DFT results

At the RPBE//rev-vdW-DF2 level, the dissociation of NbBr5* into NbBr4* and Br* on the Si-terminated NbSi2(10-12) surface precovered with 13.7 Si atoms/nm² (periodic surface cell of 1.53 square nanometres) (remark: the layer has a lower arrangement that the search missed; the barrier may be too high, as the path starts above the reactants' lowest state; the surface itself rearranges; the clean surface was searched harder than the layer) shows a change in transition-state energy from the clean surface, with both energies relative to the gas of 1.22 eV.
According to RPBE, Zn segregated to the coincidence interface between Ru(0001) and N-terminated TaN(0001) in the WC structure (area per solute 1.01 nm², supercell with 16:13 surface cells, rotation angle 13.9°, in-plane strains in TaN of 2.2% and 2.2%) (remark: the same calculation in r2SCAN missed its lab check; an idealized interface, with no sites tried inside the TaN; the fracture surfaces are metastable) has a ΔW_sep per solute atom (Rice-Wang), solute on the TaN fracture surface, negative for embrittlement of 0.44 eV.
According to HSE06+D3(BJ)//r2SCAN+rVV10, a supported Rh_6 cluster on bare α-MoO3(010) (most stable cluster geometry obtained, surface reaction not included) (remark: the same calculation in r2SCAN+rVV10 missed its lab check; an atom lies within the surface; includes a change of depth between the clusters) has a reaction energy for dissociation into adsorbed fragments of 4 and 2 atoms of 0.22 eV.
According to RPBE on r2SCAN+rVV10 geometries, a polar Pca2_1 ZrO2(001) slab between the N faces of two WN(0001) electrodes shorted together (sharp-interface monodomain model, 8 cation planes, WN (NiAs prototype) strained to the film's in-plane cell, cubic fluorite reference for P) (remark: the same calculation in r2SCAN+rVV10 missed its lab check; the electrode is strained by up to 6.8%; an electrode reconstructed; includes any change in the interface's bonding) has an electron barrier change ΔΦ_n upon polarization switching (away from the electrode minus toward it) of -2.01 eV.
According to r2SCAN+rVV10, Sr-Hf co-doped wurtzite GaN with 8.33% Sr and 8.33% Hf on the cation sites (zero stress, one Ga40Sr4Hf4N48 special quasirandom structure (SQS)) has a mean in-plane Born effective charge of N (plane normal to c) of -2.72 e and an average Born effective charge of N along the c axis of -2.89 e.
According to r2SCAN with half a core hole, an O atom (neighbours Ga at 1.85 Å (which has 4 O), Zn at 1.99 Å (4 O), In at 2.12 Å (6 O), In at 2.33 Å (5 O)) in amorphous indium gallium zinc oxide with an atomic ratio of In:Ga:Zn = 2:1:1 (pristine, quenched model 5, 1 eV broadening, energies calibrated against the measured ZnO peak) (remark: not checked against measurements; a learned potential made the glass) has a cross section at the 1st of 2 maxima in the O K-edge NEXAFS spectrum of 0.96 Mb and an O K-edge absorption cross section at the 2nd of 2 peaks of 1.08 Mb.
According to HSE06 (relaxed in HSE06), amorphous indium gallium zinc oxide (In:Ga:Zn = 2:1:3 in atomic ratio) with interstitial hydrogen (162-atom supercell, sample 1) (remark: a learned potential made the glass; the activation energy is too high, to judge by measurements) has a long-range diffusion barrier relative to the most stable site, q = +1 of 1.35 eV.
At the PBEsol level, Ti/Rh(111) (single adatom, 1.5% biaxial compression) shows a distance to the closest Rh atom at the transition state for the easiest surface hop of 2.20 angstrom, a transition-state height above the clean surface's topmost atom, for the lowest-barrier hop of 1.76 angstrom, a Bader charge at the saddle point of the lowest-barrier hop of 1.15 e and an absolute Hirshfeld spin moment of the adatom at the saddle point of the easiest hop of 0.00 μ_B.